DFT results

Q: What does DFT-PBEsol give for a neutral Al-site vacancy (site 2 of 3) in Cu$_{2}$GaAl$_{3}$ (No. 115) (48-atom cell, μ$_{i}$ = μ$_{i}$(pure element)) (remark: doubtful)?
A: The defect formation energy is 2.25 eV.

Q: What does DFT-PBEsol give for a neutral Se vacancy (next to 2 Cd and 2 Zn) in Cd3ZnSSe3 (Amm2) (32-atom cell, from the pure elements)?
A: The defect formation energy is 3.08 eV.

Q: What does DFT-HSE06 give for a neutral Al vacancy (site 1 of 3) in AgAl6 (I4/mmm) (35-atom cell, Ag-rich) (remark: doubtful: it includes the strain energy of another functional's geometry)?
A: The defect formation energy is 0.66 eV.

Task: estimate the DFT-PBEsol result for a neutral Sb-site vacancy (site 2 of 4) in In$_{4}$GaAsSb$_{4}$ (No. 160) (30-atom cell, μ$_{i}$ = μ$_{i}$(pure element)).
Answer: defect formation energy 2.07 eV

Task: estimate the PET-MAD-S 1.6 (machine-learned potential) result for a neutral Li interstitial in Ti2WMoTe8 (Pmm2) (24-atom cell, from the pure elements) (remark: doubtful: it includes the strain energy of another functional's geometry).
Answer: defect formation energy -1.25 eV

Task: estimate the DFT-PBEsol result for a neutral Ca vacancy in CaAgAl6 (P4/mmm) (32-atom cell, from the pure elements).
Answer: defect formation energy 2.65 eV

Task: estimate the mBEEF result for a neutral Pd vacancy (6-fold site) in PdAgO2 (P2/m) (24-atom cell, from the pure elements) (remark: doubtful: it includes the strain energy of another functional's geometry).
Answer: defect formation energy 4.26 eV

Task: estimate the DFT-r2SCAN result for a neutral Pd-site vacancy (site 1 of 4) in Pd$_{9}$Cu$_{2}$Zn (No. 123) (48-atom cell, μ$_{i}$ = μ$_{i}$(pure element)).
Answer: defect formation energy 1.10 eV

Q: What does r2SCAN+D3(BJ)-ATM give for a neutral La-site vacancy in La$_{2}$CdZnAs$_{2}$O$_{2}$ (No. 115) (32-atom cell, μ$_{i}$ = μ$_{i}$(pure element)) (remark: doubtful: it includes the strain energy of another functional's geometry)?
A: The defect formation energy is 8.97 eV.

Task: estimate the DFT-PBEsol result for a neutral B vacancy in Sc2Rh6B (Fm-3m) (36-atom cell, from the pure elements).
Answer: defect formation energy 2.34 eV

Q: What does SevenNet-l3i5 (machine-learned potential) give for a neutral Co-site vacancy in Y$_{3}$CoNi$_{2}$ (No. 123) (24-atom cell, μ$_{i}$ = μ$_{i}$(pure element))?
A: The defect formation energy is 0.34 eV.

Task: estimate the DFT-PBEsol result for a neutral La-site vacancy (7-fold site) in La$_{3}$Pt$_{3}$Ge (No. 2) (28-atom cell, μ$_{i}$ = μ$_{i}$(pure element)).
Answer: defect formation energy 3.36 eV